Calculated properties

Calculations on Al10 Mg1 Rh2 (space group Cmcm) with r²SCAN yield a colour CIELAB (L*) of 85, a colour CIELAB (a*) of -1, a colour CIELAB (b*) of -1 and a colour CIELAB (C*) of 1.

With HSE, we obtain for Ag1 In1 S1 Se1 (space group Cc) a calculated band gap of 1.2 eV.

Calculations on Sc3AuAl3Sn2 (space group P-62m) with r²SCAN yield a wavelength (dip in reflectance) of 420 nm and a reflectance (dip in reflectance) of 46 %.

Calculations on Bi1 C2 Li1 O6 (space group R-3) with HSE yield a calculated band gap of 5.2 eV.

With r²SCAN, we obtain for Al2 Ba1 Cu4 (space group I4/mcm) a permittivity at 633 nm (ε1) of -3.6 and a permittivity at 633 nm (ε2) of 11.

Calculations on CsRb2Mn3Cl9 (space group R-3m) with r²SCAN+U+rVV10 yield an electron density of states mass of 4.3 m_e, an effective density of conduction states at 300 K of 2.3e+20 per cm³, a distance to the next conduction band of its spin of 0.03 eV, a hole mass of 7.4 m_e, a hole density of states mass of 12 m_e and an effective density of valence states at 300 K of 1e+21 per cm³.

With r²SCAN, we obtain for 119Sn Mössbauer spectroscopy of Ca5 Sn5 Zn2 (space group Immm) a mean isomer shift against CaSnO3 or SnO2 of 2.03 mm/s.

With r²SCAN+rVV10, we obtain for Br6 Cs1 Np1 (space group C2/c) an energy of formation of -1.6 eV per atom.

With r²SCAN, we obtain for La1 Li1 O1 Te1 (space group P4/nmm) a nearest neighbours (La–O) of 2.41 Å and a nearest neighbours (Li–Te) of 2.75 Å.

Calculations on Au1 La1 Y1 Zn1 (space group P4mm) with r²SCAN yield an electrons per atom (filled shells, Au 5d) of 9.6, a band centre from the Fermi level (filled shells, Au 5d) of -5.02 eV, an electrons per atom (filled shells, Zn 3d) of 9.9 and a band centre from the Fermi level (filled shells, Zn 3d) of -7.23 eV.

With r²SCAN, we obtain for Ag3 Zn1 (space group I4/mmm) an interband ε2 (3 eV) of 5.8 and an interband ε2 (5 eV) of 3.7.

Calculations on Au3 Cu2 (space group I4/mmm) with r²SCAN yield an interband ε2 (0.5 eV) of 32, an interband ε2 (0.75 eV) of 16, an interband ε2 (1 eV) of 6.1, an interband ε2 (1.25 eV) of 3.2, an interband ε2 (1.5 eV) of 2.0 and an interband ε2 (2 eV) of 6.5.

With r²SCAN, we obtain for Ba3InTe2O9 (space group P-3m1) a wavelength (dip in reflectance) of 490 nm and a reflectance (dip in reflectance) of 9 %.

Calculations on YNi3AlB (space group P6/mmm) with r²SCAN yield a resistivity times mean free path along worst axis of 12.2 ×10⁻¹⁶ Ω m².

Calculations on Ag3 Cu1 Se2 (space group Ibam) with r²SCAN shifted to the HSE06 gap yield a refractive index at 589 nm (along a) of 3.50, a refractive index at 589 nm (along b) of 4.17 and a refractive index at 589 nm (along c) of 4.32.

Calculations on Y3Sc2Sb3 (space group P63/mcm) with r²SCAN+rVV10 yield a log moment slope with log volume of 2.52 and a hydrostatic bulk modulus of 73.9 GPa.